First-principles data

We ran DFT-r2SCAN on Au2CuMn (space group No. 225) and found that its N(E_F) including spin-orbit coupling is 0.31 per eV per atom.
We ran DFT-r2SCAN on Y2CrAuC (space group P4/mmm) and found that its N(E_F) including spin-orbit coupling is 0.34 per eV per atom.
We ran DFT-r2SCAN on Au3V12Si (space group No. 47) and found that its N(E_F) including spin-orbit coupling is 1.04 per eV per atom.
We ran DFT-r2SCAN on ScCo2Sn2 (space group Pmmn) and found that its N(E_F) including spin-orbit coupling is 0.54 per eV per atom.
When Ir3Ga5 (space group P-4n2) is calculated with DFT-r2SCAN, the N(E_F) including spin-orbit coupling is 0.06 per eV per atom.
When Ir5Ti (space group No. 65) is calculated with DFT-r2SCAN, the N(E_F) including spin-orbit coupling is 0.80 per eV per atom and the cohesion energy calculated with SO coupling is 6.59 eV/atom.
We ran DFT-r2SCAN on Ga5AuCa (space group No. 123) and found that its N(E_F) including spin-orbit coupling is 0.36 per eV per atom.
When La2CoIr4P3 (space group P-4m2) is calculated with DFT-r2SCAN, the N(E_F) including spin-orbit coupling is 0.44 per eV per atom and the cohesion energy calculated with SO coupling is 5.75 eV/atom.
When IrRuSc2 (space group No. 123) is calculated with DFT-r2SCAN, the N(E_F) including spin-orbit coupling is 0.45 per eV per atom and the cohesion energy calculated with SO coupling is 6.00 eV/atom.
When Sn8Au5Pd (space group No. 82) is calculated with DFT-r2SCAN, the N(E_F) including spin-orbit coupling is 0.38 per eV per atom.
We ran DFT-r2SCAN on PdIrRu (space group No. 156) and found that its N(E_F) including spin-orbit coupling is 1.05 per eV per atom.
When EuZn2Sn2 (space group P21/m) is calculated with DFT-r2SCAN, the N(E_F) including spin-orbit coupling is 0.21 per eV per atom.